Simulation summary

HSE gives P on Si's site in alpha-quartz SiO2 (P3221) (charge 0, spin 1/2, about C2 symmetry, nucleus: O with 1 Si at 1.62 Å and 1 P at 1.67 Å, 1.67 Å from the atom with the most spin, mean of 2 alike) (remark: this charge is never the stable one) a principal component of A(¹⁷O) with the smallest absolute value of -113 MHz, a ¹⁷O HFC principal value Aii (second largest in magnitude) of -115 MHz, a largest-magnitude principal value of the ¹⁷O hyperfine tensor of -202 MHz and a core contribution to the ¹⁷O Fermi contact term of 21.7 MHz. HSE gives a vacancy of Hf next to a vacancy of O in monoclinic HfO2 (P21/c) (charge -3, spin 1/2, on the O site with 3 Hf at a mean 2.08 Å, about C1 symmetry, nucleus: O with 4 Hf at 2.10 to 2.27 Å, 2.1 Å from the atom with the most spin) a principal component of A(¹⁷O) with the smallest absolute value of -4.69 MHz, a ¹⁷O HFC principal value Aii (second largest in magnitude) of -4.89 MHz, a largest-magnitude principal value of the ¹⁷O hyperfine tensor of -10.1 MHz and a core contribution to the ¹⁷O Fermi contact term of 0.90 MHz.